Computed values

alpha-quartz germanium oxide (P3121), N–Y complex (N_O–Y_Ge), charge +1, spin 1/2, about C1 symmetry, nucleus: Ge with 4 O at 1.70 to 1.84 Å, 2.73 Å from the atom with the most spin by DFT-HSE06 (remark: a lower, rearranged state exists; the isotropic part lacks core polarization) => isotropic ⁷³Ge hyperfine coupling a 5.50 MHz, axial ⁷³Ge hyperfine coupling b (A∥ = a + 2b) -0.24 MHz